First-principles data

compound, symmetry, case, theory, remark, result
indium sulfide (In5S7), No. 12, "(110) face, slab thickness = 10.8 Å", PBEsol+D3(BJ), -, calculated bandgap energy 0.00 eV
michenerite (PdBiTe), -, "H_i^{×}, cell size N_atoms = 24", GGA-PBEsol, -, DOS within ~0.4 eV of E_F 0.418 states/eV per atom
Mg2SiO4, Cmc21, "Cr substituting for Mg (4-fold site), 1 in 12", HSE, -, lattice parameter a 2.763 Å; unit cell dimension b 9.401 Å; lattice parameter c 9.403 Å; average of the 4 shortest interatomic distances from the doping site 2.020 Å; per-atom volume change ΔV/V_0 0.917 %
Zr3GeN2, No. 194, "N_Ge^{×}, 36-atom cell, chemical potentials of the pure elements", MACE-MPA-0 (machine-learned potential), -, E_form 0.14 eV
intermetallic MnPd4Cu4, No. 139, -, r²SCAN, doubtful: it includes the strain energy of another functional's geometry, formation energy -0.19 eV atom⁻¹
Ge8SSe3Te4, Pm, "neutral Te-on-Se antisite (site 2 of 3), 32-atom cell", HSE, -, calculated width of the largest electronic gap close to E_F 0.656 eV; calculated energy of the lowest unoccupied state relative to the highest occupied state 0.656 eV
Cu2SiS3, -, "(010)-oriented slab, approximately 11 Å thick, indexed in the unit cell of the ordered structure", TASK, -, calculated minimum direct band gap 0.893 eV
21R-SiC, No. 160, "Na_Si (site 6 of 7), doped with 14.3% sodium", DFT-LDA, "doubtful: the cells may differ in a second way, such as a distortion that only some of them made, so their differences needn't come from the stated change", total spin moment m_s of the cell 0.277 Bohr magnetons; maximum spin magnetic moment on a single atom 0.206 Bohr magnetons
Cd3Se2Te, No. 119, "Te_Se^{×}, 30-atom cell, chemical potentials of the pure elements", MACE-MPA-0 (machine-learned potential), -, E_form 0.32 eV
titanium gallium carbide (Ti8GaC4), No. 12, -, r²SCAN, -, lattice parameter a 14.92 Å; unit cell dimension b 3.111 Å; lattice parameter c 10.55 Å
intermetallic Au3Cu (100), No. 139, slab thickness = 5.9 Å, GGA-PBEsol, doubtful, DOS within ~0.2 eV of E_F 0.331 states/eV per atom
radium platinum bismuth oxide (RaPtBiO6), No. 149, "Vac_O^{×}, 27-atom cell, chemical potentials of the pure elements", r²SCAN, -, E_form 0.91 eV